PBEsol run on InGa2AlO6 in R3, Ge substituting for Al, 1 in 4 finished: substitutional energy = 4.83 eV
PBE run on In2AlSb3 in I-4m2, Ge_Al center, 1 in 5 (remark: doubtful) finished: substitutional energy = 0.76 eV
r²SCAN run on ordered Hf0.5Ti0.5SiC2 in P3m1, Ga_Si center (site 1 of 2), 1 in 8 (remark: doubtful: it includes the strain energy of another functional's geometry) finished: substitutional energy = 2.02 eV
MACE-MPA-0 (machine-learned potential) run on Ba2CuO2Cl in R-3m, Zn_Cu center, 1 in 4 finished: substitutional energy = 0.54 eV
PBEsol run on VIr3 in I4/mmm, Cu_Ir center (site 2 of 2), 1 in 24 (remark: doubtful) finished: substitutional energy = 0.70 eV
PET-OMat-S (machine-learned potential) run on ordered ZnS0.8Se0.2 in I-4, Hg_Zn center (next to 4 S), 1 in 15 finished: substitutional energy = 1.47 eV
rev-vdW-DF2 run on 1T-HfSe2 in P-3m1, N substituting for Se, 1 in 18 (remark: doubtful: it includes the strain energy of another functional's geometry) finished: substitutional energy = 0.14 eV
PBEsol run on ordered SrZr0.5Ti0.5O3 in I4/m, Y_Zr center, 1 in 4 finished: substitutional energy = 2.96 eV
PBE run on Zn2HfGeO6 in R3, Nb_Ge center, 1 in 4 (remark: doubtful: it includes the strain energy of another functional's geometry) finished: substitutional energy = -2.03 eV
PBE run on TiPtSe4 in P-3m1, Sc_Ti center, 1 in 4 (remark: doubtful: it includes the strain energy of another functional's geometry) finished: substitutional energy = -1.02 eV
PBEsol run on Al4GeO8 in C2/m, Co_Al center (6-fold site), 1 in 8 (remark: doubtful) finished: substitutional energy = 5.50 eV
rVV10 run on WMoS4 in P-6m2, As substituting for S (next to 3 W), 1 in 16 finished: substitutional energy = 2.14 eV
PBE+D3 run on black As, Ge_As center, 1 in 24 (remark: doubtful: it includes the strain energy of another functional's geometry) finished: substitutional energy = 0.40 eV
SevenNet-l3i5 (machine-learned potential) run on ordered Hf0.5Ti0.5N in P4/mmm, C_N center (next to 4 Hf and 2 Ti), 1 in 16 finished: substitutional energy = 1.63 eV
PBE run on bcc Li, Hf_Li center, 1 in 54 finished: substitutional energy = 2.08 eV
PBEsol run on pyrite-type SiP2 in Pa-3, C substituting for P, 1 in 16 finished: substitutional energy = 1.96 eV
PBEsol run on bixbyite In2O3 in Ia-3, Ga substituting for In (site 2 of 2), 1 in 16 finished: substitutional energy = -0.40 eV
LDA run on SnPb2Se2Te in C2/m, Sb_Sn center, 1 in 5 (remark: doubtful) finished: substitutional energy = 0.69 eV
PET-OMat-S+D3(BJ) (machine-learned potential) run on ordered MoSSe0.25Te0.75 in Cm, substitutional vanadium on the molybdenum site (next to 4 S and 2 Se), 1 in 8 finished: substitutional energy = -0.26 eV
LDA run on CrSiTe3 in R-3, Al_Si center, 1 in 6 (remark: doubtful: it includes the strain energy of another functional's geometry) finished: substitutional energy = -0.11 eV
PBEsol run on CrFeB4 in P-6m2, Ni substituting for Fe, 1 in 4 finished: substitutional energy = 0.92 eV
PBE run on B2 LaZn, Al_Zn center, 1 in 16 finished: substitutional energy = -0.09 eV
PBE run on 2H-WTe2 in P6_3/mmc, As_Te center, 1 in 16 (remark: doubtful: it includes the strain energy of another functional's geometry) finished: substitutional energy = 0.60 eV
PBE run on Hf5Sb4 in P63/mcm, W substituting for Hf (14-fold site), 1 in 20 finished: substitutional energy = 2.40 eV